{"compound": "Pb3Bi2Se6", "space_group": "R-3m, no. 166", "method": "optB86b-vdW", "volume [Å³ per atom]": 29.1}
{"compound": "Zr4ZnGa3", "space_group": "Pmm2, no. 25", "method": "r2SCAN meta-GGA", "elongation of the equilibrium shape": 1.07, "flatness of the equilibrium shape": 1.068, "mean surface energy of the equilibrium shape [J/m²]": 1.68, "formation energy of a 5 nm particle [eV per atom]": -0.330, "sphericity of the equilibrium shape": 0.91}
{"compound": "Sr2BiSbO6", "space_group": "R-3, no. 148", "system": "(01-12) face, on: anion", "method": "r2SCAN meta-GGA", "adsorption energy of H on an anion [eV]": -0.71}
{"compound": "YNiC2", "space_group": "Amm2, no. 38", "method": "r2SCAN meta-GGA", "bulk modulus [GPa]": 166}
{"compound": "RbLiZn2O3", "space_group": "P4_2/mnm, no. 136", "method": "r²SCAN+rVV10", "bulk modulus [GPa]": 86}
{"compound": "CdS", "space_group": "P6_3mc, no. 186", "method": "r²SCAN+rVV10", "density [g/cm³]": 4.79, "energy above competing phases [meV/atom]": -394, "cohesive energy [eV/atom]": 2.99, "experiment": "CdS (hexagonal, P63mc): density 4.82 g/cm³ (298 K); CdS (phase not stated): cohesive energy 128 kcal/mol (atomization energy per formula unit)"}
{"compound": "RbNi5As3", "space_group": "Cmcm, no. 63", "method": "r2SCAN meta-GGA", "formation energy [eV per atom]": -0.32}
{"compound": "high-temperature Ru2Ge3", "system": "oxygen interstitial (O_i)", "method": "r2SCAN meta-GGA", "binding energy of one added O atom [eV]": -0.19, "volume that one added O atom takes up [Å³]": 8.7, "change of the cell's net moment with one O atom added [μB]": 0.00}
{"compound": "Hf2SiC", "space_group": "P63/mmc", "method": "r²SCAN, harmonic", "lowest optical phonon at Γ (negative if imaginary) by r2SCAN [cm⁻¹]": 64, "highest phonon at Γ without the LO shift by r2SCAN [cm⁻¹]": 579, "lowest phonon among the waves that double the cell (negative if imaginary) by r2SCAN [cm⁻¹]": 42, "most imaginary phonon (negative, or 0 if there is none) by r2SCAN [cm⁻¹]": 0, "top of the phonon spectrum by r2SCAN [cm⁻¹]": 633, "mean phonon frequency by r2SCAN [cm⁻¹]": 278}
{"compound": "SrPdCu", "space_group": "Pnma, no. 62", "method": "r2SCAN meta-GGA", "net magnetic moment [μB per atom]": 0.00}
{"compound": "Ta2NbSe2S4", "space_group": "Cm, no. 8", "method": "r²SCAN+D4", "shear modulus [GPa]": 27, "Young's modulus [GPa]": 67}
{"compound": "FePdSb6", "space_group": "C2/m", "method": "r2SCAN meta-GGA", "formation energy [eV per atom]": -0.14}